First-principles data

| compound | symmetry | case | method | remark | result |
|---|---|---|---|---|---|
| Na₂Si₂O₅ in the amorphous state | - | one H2 molecule, at one cell's bottleneck, in a ring of 2 Na, 4 Si and 6 O atoms, centred 2.25 Å from the nearest atom of the undisturbed glass, closest contact H to O 2.10 Å | transition-state theory on r2SCAN+rVV10 | not checked against measurements; a learned potential made the glass; one of the path's saddles is unconfirmed, so the barrier may be too low; uncertain by an order of magnitude or more; a real film may be far more permeable | base-10 logarithm of the gas permeability of that cell in mol/(m·s·Pa) at 25 °C in the dilute limit -21.7; base-10 logarithm of the gas permeability of that cell in mol/(m·s·Pa) at 200 °C in the dilute limit -18.5; base-10 logarithm of the gas permeability of that cell in mol/(m·s·Pa) at 400 °C in the dilute limit -16.9 |
| gaseous TaCl4(NEt2) | - | name: tetrachloro(diethylamido)tantalum | G0W0@ωB97X-D3(BJ)//ωB97X-D3(BJ) | not checked against measurements | negative of the energy of occupied level 1 relative to vacuum, counted from the highest, degenerate levels grouped 9.9 eV; negative of the energy of occupied level 2 relative to vacuum, counted from the highest, degenerate levels grouped 10.5 eV; negative of the energy of occupied level 3 relative to vacuum, counted from the highest, degenerate levels grouped 11.2 eV; negative of the energy of occupied level 4 relative to vacuum, counted from the highest, degenerate levels grouped 12.0 eV; negative of the energy of occupied level 5 relative to vacuum, counted from the highest, degenerate levels grouped 12.0 eV; negative of the energy of occupied level 6 relative to vacuum, counted from the highest, degenerate levels grouped 12.9 eV |
| α-cristobalite SiO2(101) with 4.9 single silanols per nm² | - | O atom (in C9H17N2O3Zr; bonded to 2 O) of the adsorbed product of the step O-Zr(C5H5)(NMe2)2* + O3 → O-Zr(NMe2)2(C5H5O3)* (earlier: ZrCp(NMe2)3 binds at O-H and loses NMe2 as HNMe2), coverage 0.61 per nm² | r2SCAN+rVV10 | the product may have lower forms | d_min(O–O) 1.43 Å; O-O bond length (max) 1.47 Å; perpendicular height above the outermost heavy atom of the adsorbate-free substrate 1.3 Å |
| IrSi | Pnma, No. 62 | Ni impurity, rich limits set by the pure elements or spontaneous vacancies, ignoring other compounds | r2SCAN meta-GGA | not checked against measurements | Ir-rich equilibrium activation enthalpy of interstitial diffusion, with its most stable site as the zero of energy 2.59 eV; Si-rich equilibrium activation enthalpy of interstitial diffusion, with its most stable site as the zero of energy 4.05 eV |
| amorphous TiSi2O6 | - | one CO2 molecule, at one cell's bottleneck, in a ring of 7 Si and 7 O atoms, centred 1.74 Å from the nearest atom of the undisturbed glass, closest contact C to O 2.56 Å, at the transition state | r2SCAN+rVV10 | a learned potential made the glass; for the intact gas, which may also react with the glass | ω_harm of the guest (highest mode, fixed host) 2410 1/cm; ω_harm of the guest (2nd highest mode, fixed host) 1350 1/cm; rigid-host harmonic frequency ω of guest mode 3 (in descending order of frequency) 630 1/cm; 4th highest harmonic frequency of the guest (host atoms fixed) 620 1/cm; 5th highest harmonic frequency of the guest (host atoms fixed) 260 1/cm; 6th highest harmonic frequency of the guest (host atoms fixed) 230 1/cm |
| interstitial H near the SiO₂/Al₀.₂₅Ga₀.₇₅N interfaces on both polar faces | - | 2.4 Å into the amorphous SiO2 from interface 2, the N face, (000-1), of Al0.25Ga0.75N against SiO2, bonded to 1 O at charge +1, bonded to 1 Ga at charge -1, Fermi level at the VBM of Al0.25Ga0.75N, against H2 molecules | HISS | one site in one model; its depth differs with its charge; not checked against measurements | defect formation energy in charge state -1 3.98 eV |
| interstitial gallium near the interface between amorphous Al₂O₃ and the underlying amorphous InGa₃Zn₂O₈ | - | 2.3 Å into the amorphous InGa3Zn2O8 from interface 1, bonded to 4 O at charge +3 | TASK | one site in one model; shallow levels aren't counted; includes a wider rearrangement of the stack | stable defect charge from VBM to CBM of amorphous InGa₃Zn₂O₈ 3 e |
| one Re atom on free-standing monolayer 1H-WSe2 with two neighbouring Se vacancies in the upper face | - | where it lands from above | r2SCAN+rVV10 | this method missed its lab check | z (mid-plane of the sheet = 0) 1.75 Å |
| the reaction Si(CH3)(OC(CH3)(CHC(CH3)(O)))* → SiOC(CH3)(CHC(CH3)(O))* + CH3* on Pt(111) | - | - | rev-vdW-DF2 | the barrier may be too low, as DFT didn't follow the whole path | C-Si separation at the saddle point for the dissociating bond 2.37 Å; magnitude of the TS imaginary frequency with the slab atoms held fixed 51 1/cm; net Bader charge on the adsorbate in the activated complex 1.16 e; ZPE correction to the forward barrier -0.05 eV |
| (110)-oriented ZnF₂ surface | - | reaction Zn* + en(g) → Zn(en)* (en = ethylenediamine) at a top Zn atom (originally bonded to 5 F), 1.65 nm² cell | RPBE//r2SCAN+rVV10 | not checked against measurements | ligand uptake energy (negative = exothermic) -1.56 eV |
| gas-phase reaction W(OH)₂F₄ + H₂O → W(OH)₃F₃ + HF | - | - | ωB97X-D3(BJ) | - | Δ‡S at 298 K and 1 bar (singlet PES, referenced to separated reactants) -183.2 J/(mol K); zero-point energy correction to the activation enthalpy from separated reactants (singlet pathway) 10.9 kJ mol⁻¹ |
| rock salt AlN with Fe on 8.33% of the cation sites | - | stress-free, one quasi-random Al44Fe4N48 cell | r2SCAN+rVV10 | an electronic state is unsure | mean net Bader charge of Al 2.54 e; mean net Bader charge of Fe 1.54 e; mean net Bader charge of N -2.46 e |
| amorphous In-Ga oxide (In:Ga = 2:1) | - | In atom (with a share of the trapped electrons; neighbours O at 2.07, 2.19, 2.25, 2.29 and 2.43 Å; nearest metal In at 2.86 Å; 2.15 Å from the defect) at an O vacancy holding one H (charge -1; as H on metal; the missing O was bonded to 3 In and 1 Ga; nearest metals In at 1.9 Å, Ga at 2.1 Å, In at 2.1 Å, In at 2.6 Å and In at 3.3 Å) | HSE06 ΔSCF on r2SCAN geometries | not checked against measurements; a learned potential made the glass; the structure isn't a minimum in HSE06; it may ionize in a larger cell; metals trap two of the electrons, and in HSE06 such forms are almost never as stable as charge +1; without the cell's charged background, about 0.2 eV higher per unit of positive charge | core-electron binding energy shift ΔCEBE of In 3d from the In mean in the defect-free film -0.65 eV |
| V_Ge near the interface of a pseudomorphic Ge film on Si(001) | - | 3.6 Å into the Ge from interface 1, at a site bonded to 4 Ge | HSE06 hybrid DFT | one site in one model; this method missed its lab check | vertical trap level ET − EV(Ge) for charge 0 → -1 0.18 eV; reorganization energy in the final charge state, q = 0 → -1 0.11 eV; vertical trap level ET − EV(Ge) for charge -1 → 0 -0.04 eV; reorganization energy in the final charge state, q = -1 → 0 0.11 eV; mass-weighted distortion ΔQ (0/-1) 3.1 amu^½ Å |
| reaction Rh(EtCp)(chd)* → Rh(EtCp)* + chd* on Rh(111) precovered with 7.6 O per nm² | - | 1.57 nm² cell, chd: 1,3-cyclohexadiene | harmonic transition-state theory on optB88-vdW//rev-vdW-DF2 | the same calculation in rev-vdW-DF2 missed its lab check on clean surfaces' barriers; the layer rearranges into a lower form than its reference; includes a transfer of charge that depends on the cell, and is probably overstated; the layer has a lower arrangement that the search missed; counts from the reactant's rearranged layer; the top may be too high, as its layer is in a higher form than the reactant's; the search may have missed a lower arrangement of the layer; DFT didn't follow the whole path; may be too fast, as any rise to the separated fragments isn't counted | log10(kf/s⁻¹) at 200 °C 4.0; log10(kf/s⁻¹) at 300 °C 5.4; log10(kf/s⁻¹) at 400 °C 6.4 |
| rhombohedral LaAlO3 | R-3c | Y on La's site | r2SCAN meta-GGA | - | yttrium Bader net charge at a total defect charge of 0 2.26 e |